Formula & System & Method & Remark & Result \\
\hline
Al_Co defect 0.1 Å beneath the Co/Si-terminated (100) surface of CoSi & - & BEEF-vdW on rescaled rev-vdW-DF2 geometries & the same calculation in rev-vdW-DF2 missed its lab check on pure metals; the clean slab may be magnetic & substitution energy of Al for Co relative to solid Al and ferromagnetic bulk Co 0.40 eV \\
Mo_Si in NiSi(111) (Ni/Si-terminated, site depth 0.3 Å) & axes b < a < c, Mo relaxes off the site & rev-vdW-DF2 & this method missed its lab check on pure metals & E$_{sub}$ (Mo replacing Si, solid Mo and Si as references) 2.15 eV; segregation energy relative to the equivalent site 4.9 Å below the surface (negative if this site is favored) -0.52 eV \\
Zn placed in a single Ti vacancy 1.3 Å below the γ-TiAl(110) surface with Al termination & indices of the four-atom cell & rev-vdW-DF2 & this method missed its lab check on pure metals & E$_{sub}$ (Zn replacing Ti, solid Zn and Ti as references) 0.31 eV; segregation energy relative to the equivalent site 4.2 Å below the surface (negative if this site is favored) -0.06 eV \\
B in place of one Cu atom 3.5 Å below the Al-terminated θ-CuAl2(001) surface & - & rev-vdW-DF2 & this method missed its lab check on pure metals & substitutional incorporation energy (B source: gaseous BH$_3$ minus 3/2 H$_2$, Cu sink: crystalline Cu) 0.46 eV \\
Si-terminated tetragonal WSi$_2$(112) with Mg substituted for one first-layer Si atom & - & r²SCAN+rVV10 on rescaled rev-vdW-DF2 geometries & the same calculation in rev-vdW-DF2 missed its lab check on pure metals & E$_{sub}$ (Mg replacing Si, solid Mg and Si as references) -0.45 eV; segregation energy relative to the equivalent site 4.4 Å below the surface (negative if this site is favored) -1.92 eV \\
Mo substituting for one Ir atom at a depth of 3.8 Å in Ir(100) & - & RPBE on rescaled rev-vdW-DF2 geometries & the same calculation in rev-vdW-DF2 missed its lab check on pure metals; the real surface reconstructs, unlike this one & E$_{sub}$ (Mo replacing Ir, solid Mo and Ir as references) -0.95 eV \\
Mg substituting for one Ir atom at a depth of 0.6 Å in Si-terminated IrSi(011) & axes b < a < c, Mg relaxes off the site & rev-vdW-DF2 & this method missed its lab check on pure metals & E$_{sub}$ (Mg replacing Ir, solid Mg and Ir as references) -0.04 eV; segregation energy relative to the equivalent site 3.5 Å below the surface (negative if this site is favored) -0.55 eV \\
In in place of one Ta atom 4.2 Å below the Si-terminated TaSi2(10-12) surface & - & BEEF-vdW on rescaled rev-vdW-DF2 geometries & the same calculation in rev-vdW-DF2 missed its lab check on pure metals & substitutional incorporation energy (In source: gaseous InH$_3$ minus 3/2 H$_2$, Ta sink: crystalline Ta) 2.62 eV \\